Calculated properties

compound & space group & system & theory & remark & result \\
\hline
HfZrO4 & Pc & F on O's site next to Si on Hf's site, polar orthorhombic phase, Hf and Zr in alternate (001) planes, charge -1, at a 4-fold site of O, C1 symmetry, atom: the defect's F, with 1 Hf, 2 Zr and 3 O as neighbours & RPBE at r²SCAN's lattice & - & ω$_E$ (stiffest axis, all other atoms clamped) 479 cm^-1 \\
4H-SiC & P6$_3$mc, #186 & Ga$_{\mathrm{Si}}$-Cl$_{\mathrm{C}}$ pair, 4H polytype, charge -1, C1 but nearly Cs symmetry, atom: the defect's Cl, with 3 Si and 1 Ga as neighbours & RPBE at r²SCAN's lattice & - & ω$_E$ (stiffest axis, all other atoms clamped) 313 cm^-1 \\
HfO2 & Pca21 & C on O's site next to Mg on Hf's site, charge +2, at a 3-fold site of O, C1 symmetry, atom: the defect's C, with 2 O, 2 Hf and 1 Mg as neighbours & r2SCAN & - & ω$_E$ (stiffest axis, all other atoms clamped) 1082 cm^-1; single-atom vibrational frequency along the axis of intermediate stiffness with all other atoms frozen 982 cm^-1; lowest vibrational wavenumber from the single-atom partial Hessian (all other atoms frozen) 523 cm^-1 \\
monoclinic Ga$_2$O$_3$ & - & O$_{\mathrm{i}}$-Ge$_{\mathrm{Ga}}$ pair, charge +1, at a 6-fold site of Ga and a 3-fold site of O, C1 symmetry, atom: the defect's O, with 1 O and 1 Ge as neighbours & r2SCAN & - & ω$_E$ (stiffest axis, all other atoms clamped) 810 cm^-1; single-atom vibrational frequency along the axis of intermediate stiffness with all other atoms frozen 529 cm^-1; lowest vibrational wavenumber from the single-atom partial Hessian (all other atoms frozen) 225 cm^-1 \\
monoclinic ZrO$_2$ & P2$_1$/c, #14 & N$_{\mathrm{O}}$-Al$_{\mathrm{Zr}}$ pair, charge +2, at a 3-fold site of O, C1 symmetry, atom: the defect's Al, with 4 O and 1 N as neighbours & r2SCAN & - & ω$_E$ (stiffest axis, all other atoms clamped) 516 cm^-1; single-atom vibrational frequency along the axis of intermediate stiffness with all other atoms frozen 456 cm^-1; lowest vibrational wavenumber from the single-atom partial Hessian (all other atoms frozen) 408 cm^-1 \\
bixbyite In$_2$O$_3$ & - & O$_{\mathrm{i}}$-Ti$_{\mathrm{In}}$ pair, charge +1, C1 symmetry, atom: the defect's O, with 1 O, 1 Ti and 1 In as neighbours & r2SCAN & - & ω$_E$ (stiffest axis, all other atoms clamped) 695 cm^-1; single-atom vibrational frequency along the axis of intermediate stiffness with all other atoms frozen 492 cm^-1; lowest vibrational wavenumber from the single-atom partial Hessian (all other atoms frozen) 277 cm^-1 \\
AlN & - & N$_{\mathrm{i}}$-Ga$_{\mathrm{Al}}$ pair, charge +3, C1 symmetry, atom: the defect's N, with 1 N and 1 Al as neighbours & r2SCAN & the structure may be metastable in r2SCAN & ω$_E$ (stiffest axis, all other atoms clamped) 1499 cm^-1; single-atom vibrational frequency along the axis of intermediate stiffness with all other atoms frozen 306 cm^-1; lowest vibrational wavenumber from the single-atom partial Hessian (all other atoms frozen) 286 cm^-1 \\
MgO & - & Ga$_{\mathrm{Mg}}$-B$_{\mathrm{Mg}}$ pair, charge +2, Cs symmetry, atom: the defect's B, with 3 O and 3 Mg as neighbours & r2SCAN & - & ω$_E$ (stiffest axis, all other atoms clamped) 1010 cm^-1; single-atom vibrational frequency along the axis of intermediate stiffness with all other atoms frozen 1004 cm^-1; lowest vibrational wavenumber from the single-atom partial Hessian (all other atoms frozen) 653 cm^-1 \\
hexagonal La$_2$O$_3$ & P$\bar{3}$m1, #164 & H$_{\mathrm{i}}$-Si$_{\mathrm{La}}$ pair, charge 0, Cs symmetry, atom: the defect's H, with 5 La and 7 O as neighbours & r2SCAN & - & ω$_E$ (stiffest axis, all other atoms clamped) 1093 cm^-1; single-atom vibrational frequency along the axis of intermediate stiffness with all other atoms frozen 888 cm^-1; lowest vibrational wavenumber from the single-atom partial Hessian (all other atoms frozen) 770 cm^-1 \\
HfSiO$_4$ & I4$_1$/amd, #141 & Ti$_{\mathrm{Hf}}$-P$_{\mathrm{Si}}$ pair, charge -2, C1 symmetry, atom: the defect's P, with 3 O and 1 Si as neighbours & r2SCAN & - & ω$_E$ (stiffest axis, all other atoms clamped) 685 cm^-1; single-atom vibrational frequency along the axis of intermediate stiffness with all other atoms frozen 652 cm^-1; lowest vibrational wavenumber from the single-atom partial Hessian (all other atoms frozen) 572 cm^-1 \\
cubic diamond (C) & - & O$_{\mathrm{C}}$-N$_{\mathrm{C}}$ pair, charge 0, Cs symmetry, atom: the defect's N, with 3 C as neighbours & RPBE at r²SCAN's lattice & - & ω$_E$ (stiffest axis, all other atoms clamped) 987 cm^-1 \\
Si & - & Ni$_{\mathrm{i}}$-Al$_{\mathrm{Si}}$ pair, charge -1, Cs symmetry, atom: the defect's Al, with 4 Si and 1 Ni as neighbours & PBEsol at r²SCAN's lattice & - & Einstein frequency along the stiffest axis (all other atoms fixed, 64-site supercell, single k-point) 407 cm^-1 \\
c-BN & - & O$_{\mathrm{N}}$-C$_{\mathrm{B}}$ pair, charge 0, C3v symmetry, atom: the defect's C, with 3 N as neighbours & RPBE at r²SCAN's lattice & - & Einstein frequency along the stiffest axis (all other atoms fixed, 96-site supercell, single k-point) 1041 cm^-1 \\